Calculations on TaW3Ru2 (Cmm2) with SOGGA yield a cell volume per atom of 15 A^3/atom. Calculations on Pt5Ni (P4/mmm) with r2SCAN+SOC yield a calculated band gap E_g of 0.0 eV. With WC, we obtain for SnPb2CGe2 (I-4m2) (+5.4% shear strain between [001] and [110]) (remark: without LO-TO splitting) a highest phonon wavenumber at q = 0 (without LO–TO splitting) of 406 cm^-1. Calculations on Nb2PtNi (Cmmm) with vdW-DF2 yield a cell volume per atom of 17 A^3/atom. Calculations on Ga5As3Sb2 (R3m) with PET-OMAD-S (machine-learned potential) yield an enthalpy of formation of -0.2 eV per atom. Calculations on YVOSe2 (C2/m) with LDA yield a total magnetic moment per atom of 0.4 μB/atom. Calculations on MgZn3Si4As8 (P1) with HSE06 yield a calculated direct gap E_g,dir of 1.874 eV. With AM05, we obtain for HgGeF6 (R-3) a calculated band gap E_g of 2.8 eV.